Compound, Case, Theory, Remark, Result
single Rh atom on freestanding pristine monolayer 1H-WS2, "adsorbed state, relaxed", r²SCAN+rVV10, this method missed its lab check, distance of the atom from the monolayer mid-plane 2.73 Å
"one Y atom on free-standing monolayer 1H-MoSe2 with two Se vacancies, one in each face and as close as they can be", where it lands, r²SCAN+rVV10, this method missed its lab check, distance of the atom from the monolayer mid-plane 2.28 Å
single Mn atom on freestanding pristine hexagonal bilayer SiO2, at the saddle point for penetration through the sheet, r²SCAN+rVV10, -, "distance of the atom from the monolayer mid-plane 1.45 Å; Bader charge on the Mn atom 0.32 e; Hirshfeld spin population of Mn, N↑ − N↓ 4.67 Bohr magnetons; total spin moment M_tot 5 Bohr magnetons; minimum Mn–O distance 2.72 Å; minimum Mn–Si distance 3.07 Å"
single Pt atom on freestanding 1H-MoS2 monolayer with two adjacent S column vacancies (four S atoms missing), at the saddle point for penetration through the sheet, r²SCAN+rVV10, -, "distance of the atom from the monolayer mid-plane 0.21 Å; Bader charge on the Pt atom -0.78 e; Hirshfeld spin population of Pt, N↑ − N↓ 0.00 Bohr magnetons; total spin moment M_tot 0 Bohr magnetons; minimum Pt–Mo distance 2.32 Å; sheet deformation energy 3.05 eV"
one Fe adatom on free-standing monolayer h-BN with a tetravacancy (one N and its three neighbours removed) whose 6 rim atoms each hold one H, "adsorbed state, relaxed", r²SCAN+rVV10, this method missed its lab check, distance of the atom from the monolayer mid-plane 1.94 Å
single Zn atom on freestanding pristine hexagonal bilayer SiO2, at the saddle point for penetration through the sheet, r²SCAN+rVV10, -, "distance of the atom from the monolayer mid-plane 2.22 Å; Bader charge on the Zn atom 0.13 e; Hirshfeld spin population of Zn, N↑ − N↓ 0.00 Bohr magnetons; total spin moment M_tot 0 Bohr magnetons; minimum Zn–O distance 2.71 Å; minimum Zn–Si distance 3.12 Å"
Li on free-standing divacancy graphene, "adsorbed state, relaxed", r²SCAN+rVV10, this method missed its lab check, distance of the atom from the monolayer mid-plane 1.42 Å
one Ag adatom on free-standing monolayer 1H-MoS2 with a 21.8° pentagon-heptagon tilt boundary containing S-S bonds, at the saddle point for penetration through the sheet, r²SCAN+rVV10, the path didn't fully converge, "distance of the atom from the monolayer mid-plane 0.38 Å; Bader charge on the Ag atom 0.25 e; Hirshfeld spin population of Ag, N↑ − N↓ 0.13 Bohr magnetons; total spin moment M_tot 1 Bohr magnetons; minimum Ag–S distance 2.35 Å; minimum Ag–Mo distance 2.63 Å"
Nb adatom on suspended graphene with a double vacancy in which 4 of the edge carbons are substituted by O, "adsorbed state, relaxed", r²SCAN+rVV10, this method missed its lab check, distance of the atom from the monolayer mid-plane 0.78 Å
isolated Mg atom on suspended single-layer h-BN containing a hexavacancy (one hexagonal ring removed), "adsorbed state, relaxed", r²SCAN+rVV10, this method missed its lab check, distance of the atom from the monolayer mid-plane 0.00 Å
Cd on free-standing divacancy graphene, at the saddle point for penetration through the sheet, r²SCAN+rVV10, -, "distance of the atom from the monolayer mid-plane 1.48 Å; Bader charge on the Cd atom 0.70 e; Hirshfeld spin population of Cd, N↑ − N↓ 0.26 Bohr magnetons; total spin moment M_tot 0 Bohr magnetons; minimum Cd–C distance 2.26 Å; sheet deformation energy 1.68 eV"
"W adatom on freestanding pristine 1H-WSe2 monolayer, biaxially stretched by 2%", at the saddle point for penetration through the sheet, r²SCAN+rVV10, the top is a crossing of two electronic states, "distance of the atom from the monolayer mid-plane 2.87 Å; Bader charge on the W atom 0.62 e; Hirshfeld spin population of W, N↑ − N↓ 2.98 Bohr magnetons; total spin moment M_tot 4 Bohr magnetons; minimum W–Se distance 2.40 Å; d(W-W)_min 2.86 Å"
one Cr atom on free-standing single-layer 1H-MoS2 with 3 vacant S columns around one ring, "adsorbed state, relaxed", r²SCAN+rVV10, this method missed its lab check, distance of the atom from the monolayer mid-plane 1.71 Å
single Ga atom on freestanding 1H-MoSe2 monolayer with two adjacent Se column vacancies (four Se atoms missing), "adsorbed state, relaxed", r²SCAN+rVV10, this method missed its lab check, distance of the atom from the monolayer mid-plane 0.88 Å
"one Pd atom on free-standing monolayer 1H-NbS2 with two S vacancies, one in each face and as close as they can be", at the transition state for passing through, rev-vdW-DF2, -, "distance of the atom from the monolayer mid-plane 0.01 Å; Bader charge on the Pd atom -0.72 e; Hirshfeld spin population of Pd, N↑ − N↓ 0.00 Bohr magnetons; total spin moment M_tot 0 Bohr magnetons; minimum Pd–Nb distance 2.43 Å; sheet deformation energy 1.01 eV"
single Ir atom on unsupported pristine single-layer graphene at 2% equibiaxial tensile strain, "adsorbed state, relaxed", r²SCAN+rVV10, this method missed its lab check, distance of the atom from the monolayer mid-plane 2.00 Å
"individual Cu atom on free-standing graphene with a pore-6 defect (six atoms of one ring removed), its 6 edge atoms each decorated with a single F", at the saddle point for penetration through the sheet, r²SCAN+rVV10, -, "distance of the atom from the monolayer mid-plane 0.72 Å; Bader charge on the Cu atom 0.86 e; Hirshfeld spin population of Cu, N↑ − N↓ 0.29 Bohr magnetons; total spin moment M_tot 1 Bohr magnetons; minimum Cu–F distance 1.92 Å; minimum Cu–C distance 1.93 Å"
one Au atom on free-standing monolayer 1H-MoS2 with two neighbouring empty S columns, where it lands, r²SCAN+rVV10, this method missed its lab check, distance of the atom from the monolayer mid-plane 2.07 Å
single Ni atom on freestanding pristine monolayer 1H-NbS2, "adsorbed state, relaxed", rev-vdW-DF2, the same calculation in r2SCAN+rVV10 missed its lab check, distance of the atom from the monolayer mid-plane 1.87 Å
one Ag atom on free-standing graphene with a four-atom hole (one C and its three neighbours) whose 6 rim atoms each carry one H, at the transition state for passing through, r²SCAN+rVV10, -, "distance of the atom from the monolayer mid-plane 0.04 Å; Bader charge on the Ag atom 0.55 e; Hirshfeld spin population of Ag, N↑ − N↓ 0.04 Bohr magnetons; total spin moment M_tot 1 Bohr magnetons; minimum Ag–H distance 2.08 Å; minimum Ag–C distance 2.29 Å"
one Pt atom on free-standing graphene with a divacancy whose 4 rim atoms are alternately substituted by N and O, "adsorbed state, relaxed", r²SCAN+rVV10, this method missed its lab check, distance of the atom from the monolayer mid-plane 1.19 Å
single K atom on freestanding 1H-phase MoTe2 monolayer with two Te vacancies on opposite faces at nearest sites, at the saddle point for penetration through the sheet, r²SCAN+rVV10, "the highest hop lies on one face, not in the crossing", "distance of the atom from the monolayer mid-plane 2.65 Å; Bader charge on the K atom 0.83 e; Hirshfeld spin population of K, N↑ − N↓ 0.01 Bohr magnetons; total spin moment M_tot 1 Bohr magnetons; minimum K–Te distance 3.52 Å; minimum K–Mo distance 3.88 Å"
"one Mo atom on free-standing monolayer h-BN with a single B vacancy, at 2% biaxial tension", where it lands, r²SCAN+rVV10, this method missed its lab check, distance of the atom from the monolayer mid-plane 1.16 Å
one Cu atom on free-standing pristine monolayer GaS, at its deepest site, r²SCAN+rVV10, -, "distance of the atom from the monolayer mid-plane 0.14 Å; Bader charge on the Cu atom 0.16 e; Hirshfeld spin population of Cu, N↑ − N↓ 0.08 Bohr magnetons; total spin moment M_tot 1 Bohr magnetons; minimum Cu–S distance 2.25 Å; minimum Cu–Ga distance 2.37 Å"
"one He atom on free-standing monolayer 1H-WS2 with two S vacancies, one in each face and as close as they can be", at the transition state for passing through, r²SCAN+rVV10, bonds of the sheet break open, "guest–midplane distance 0.00 Å; in-plane distance from the defect centre 1.32 Å; He Bader charge -0.14 e; shortest distance between the guest He and the W atoms of the sheet 1.78 Å; pore widening, taken as the average in-plane shift of the nearest atoms away from the guest 0.32 Å; maximum displacement d_max of any atom in the sheet 0.38 Å"
single Mn atom on freestanding pristine graphene, at the saddle point for penetration through the sheet, r²SCAN+rVV10, -, distance of the atom from the monolayer mid-plane 0.27 Å; Bader charge on the Mn atom 1.16 e; minimum Mn–C distance 1.83 Å; sheet deformation energy 12.99 eV
single Mo adatom on freestanding 1H-MoS2 monolayer with a vertical O_S + O_S substitutional pair, "adsorbed state, relaxed", r²SCAN+rVV10, this method missed its lab check, distance of the atom from the monolayer mid-plane 2.43 Å
single Pd atom on a freestanding h-BN monolayer with a tetravacancy made by removing one boron atom and its three nearest neighbours, "adsorbed state, relaxed", r²SCAN+rVV10, this method missed its lab check, distance of the atom from the monolayer mid-plane 0.01 Å
"isolated Rh atom on free-standing monolayer 1H-MoS2 stretched biaxially by 6%, with two closest-spaced S vacancies on opposite faces", "adsorbed state, relaxed", r²SCAN+rVV10, this method missed its lab check, distance of the atom from the monolayer mid-plane 0.65 Å
isolated Hf atom on a suspended pristine 1T-PtSe2 monolayer, "adsorbed state, relaxed", r²SCAN+rVV10, this method missed its lab check, distance of the atom from the monolayer mid-plane 0.31 Å
single Sb atom on freestanding graphene with a divacancy reconstructed into three pentagons and three heptagons, "adsorbed state, relaxed", r²SCAN+rVV10, this method missed its lab check, distance of the atom from the monolayer mid-plane 2.42 Å
"individual W atom on free-standing graphene with a pore-6 defect (six atoms of one ring removed), its 6 edge atoms each decorated with a single F", at the saddle point for penetration through the sheet, r²SCAN+rVV10, "the highest hop lies on one face, not in the crossing", "distance of the atom from the monolayer mid-plane 1.90 Å; Bader charge on the W atom 0.97 e; Hirshfeld spin population of W, N↑ − N↓ 3.27 Bohr magnetons; total spin moment M_tot 4 Bohr magnetons; minimum W–C distance 2.03 Å; minimum W–F distance 2.11 Å"